First-principles data

- Ti-Nb-Co-Al compound TiNbCo<sub>8</sub>Al<sub>2</sub> (space group #156), neutral titanium on the aluminum site (next to 3 Al, 12 Co and 1 Ti), 36-atom supercell, referenced to the pure elements: r²SCAN (remark: doubtful) E<sub>f</sub> -0.26 eV